Computed values

With RPBE, we obtain for a Si dangling bond (backed by three O) near the interface of SiO2 on Si0.75Ge0.25(110) strained to Si (4.3 Å into the amorphous SiO2 from interface 2, total charge 0, reaction: Si• + HCl → Si-Cl + H) (remark: one path at one site in one model; an end point may not be fully relaxed; not checked against measurements) a total-energy change from initial to final state of -0.75 eV.